Calculated properties

Q: What does r2SCAN give for a Zn atom (bonded to 4 O; 2.64 Å from the defect) at an O vacancy holding one H (charge -1; as H on metal; the missing O was bonded to 2 In and 1 Ga; nearest metals Ga at 1.5 Å, In at 1.8 Å, In at 2.3 Å, Zn at 3.1 Å and Zn at 3.2 Å) in amorphous phase of InGaZnO4 (3 K/ps quench) (remark: not checked against measurements; a learned potential made the glass; it may ionize in a larger cell; metals trap two of the electrons, and in HSE06 such forms are almost never as stable as charge +1; without the cell's charged background, about 0.2 eV higher per unit of positive charge; with the core hole its sign may differ)?
A: The initial-state Zn 1s binding-energy shift (relative to its element's mean in the defect-free film) is -0.15 eV and the initial-state Zn 1s binding-energy shift (relative to the same atom without the defect) is -0.21 eV.